Calculated properties

According to PBE+D3(BJ), NaCl-type InTe ((001) in-plane biaxial strain of -3.6%, no out-of-plane cell relaxation) has an average DOS within approximately ±0.2 eV of the Fermi level of 0.404 states/eV per atom, a mean carrier speed at the Fermi energy of 10.61 10⁵ m/s, an energy relative to the unstrained structure of 33.53 meV per atom and a mean biaxial stress (tension positive) of -5.410 GPa.
At the LDA level, GaBSb2 (R3m, no. 160) (using the InBSb2 cell parameters) shows an average DOS within approximately ±0.2 eV of the Fermi level of 0.084 states/eV per atom.